- ordered Hf0.5Zr0.5O2 (Pc), defect pair of a substitutional C impurity at the O site and a substitutional Al impurity at the Hf site, alloy with ordered site occupancy: HSE06 (remark: the host may rearrange around Al_Hf–C_O(+5); Al_Hf–C_O(+5) may not be converged) total magnetic moment in charge state +5 0 μB
- K2AgSb3O9 (Pn-3), O self-interstitial: r2SCAN with HSE06 band edges (remark: further charges may be stable) zero-phonon line (ZPL) for electron capture at q = 0 1.64 eV, Franck-Condon shift dFC for capture of an electron by a center of charge 0 0.97 eV, PL peak position for radiative electron capture by the 0 charge state 0.66 eV, free-to-bound emission linewidth at 300 K (electron capture in charge state 0) 0.59 eV
- InBi (P63mc), (10-11) surface, ending in In over Bi: r2SCAN+rVV10 workfunction 4.6 eV
- Cs4MnAs2S8 (P-1), (010) surface, Cs termination above 2 S, from the bulk band edges: r2SCAN+rVV10 IP 4.0 eV
- LaGdHf2O7 (Imma), interchange of one Gd atom and one La atom, charge: 0: r²SCAN energy cost of swapping two nearby atoms -0.03 eV
- La2OSeF2 (R-3m), F and O on each other's sites, charge: 0: r²SCAN energy cost of swapping two nearby atoms 0.44 eV
- CuZn2GaS4 (I-42m), F on S's site, in the growth that favours it most: r2SCAN with HSE06 band edges formation energy (charge +1, Fermi level at VBM) 0.26 eV, formation energy (charge 0, Fermi level at VBM) 2.17 eV, formation energy (charge -1, Fermi level at VBM) 3.71 eV
- alpha-BaZn2As2, (001) surface, Ba termination above As: r²SCAN outward relaxation of surface Ba atoms relative to the slab center -0.22 Å
- Ba9Ge4O (I4/m), (100) surface, ending in Ge over Ba, from the bulk band edges: HSE06 IP 2.8 eV
- CaTi2O4-type magnesium aluminium oxide, antisite Al on the Mg sublattice, optimal growth conditions for forming the defect: r2SCAN with HSE06 band edges formation energy (charge +1, Fermi level at VBM) -3.19 eV, formation energy (charge -1, Fermi level at VBM) 9.51 eV
- trigonal potassium germanium fluoride, (10-10) surface, K termination above F: r²SCAN energy of occupied surface states above the valence band maximum 0.11 eV, isotropic surface stress f (tensile positive) 0.2 N/m
- CaMnIrGe2 (I-4m2), (101) surface, half a layer of Ca termination above Ir: r²SCAN workfunction 3.1 eV
- L10 FeNi (P4/mmm), Fe and Ni on each other's sites, charge: 0: r²SCAN energy cost of swapping two nearby atoms 0.51 eV
- CsLa2CuSe4 (Cmcm), (001) surface, half a layer of CsCuSe termination above Se, from the bulk band edges: HSE06 electron affinity (EA) 3.2 eV
- AuAsO4 (C2/c), Mo on As's site: r2SCAN with HSE06 band edges luminescence band width at 300 K for capture of a hole by the defect with charge 0 0.37 eV
- anglesite (PbSO4) (Pnma), (001) surface, ending in 2 O over S: r²SCAN outward relaxation of surface O atoms relative to the slab center 0.00 Å
- caesium cobaltinitrite (Cs3Co(NO2)6) (Fm-3), (100) surface, half a layer of Cs termination above 2 O: r2SCAN+U outward relaxation of surface Cs atoms relative to the slab center -0.34 Å
- Y4C7 (P21/c), (001) surface, Y termination above Y: r²SCAN isotropic surface stress f (tensile positive) -0.9 N/m
- Sm2(CN2)3 (C2/m), (010) surface, Sm2(CN2)3 termination above Sm2(CN2)3, from the bulk band edges: HSE06 (remark: 4f levels left out) electron affinity (EA) 2.4 eV
- CrB-type zirconium monosilicide, dilute As impurity: r²SCAN (remark: it replaces Si) enthalpy of dissolution per solute atom at saturation 1.04 eV, change in volume on solute incorporation 1.6 Å³ per solute atom
- ZrSiO4 (I41/amd), Al on Si's site next to N on O's site: HSE06 (remark: Al_Si–N_O(+4) has rearranged away from the named sites) (+4/+3) level relative to the valence band maximum 1.42 eV, (+4/+3) level's depth below the conduction band minimum 5.03 eV
- α-phosphorus(V) nitride (C2/c), substitutional C impurity at the N site, 8f (0.14, 0.36, 0.9): r2SCAN with HSE06 band edges (+1/0) level relative to the valence band maximum 0.19 eV, (+1/0) level's depth below the conduction band minimum 4.86 eV, (0/-1) level relative to the valence band maximum 1.62 eV, (0/-1) level's depth below the conduction band minimum 3.44 eV
- potassium pentachlorooxomolybdate(V) (K2MoOCl5) (Pnma), (011) surface, KCl termination above Cl and OCl, from the bulk band edges: r2SCAN+rVV10 IP 6.1 eV
- AgZn2InTe4 (I-42m), (101) surface, half a layer of Ag termination above Te: r2SCAN+rVV10 isotropic surface stress f (tensile positive) 0.1 N/m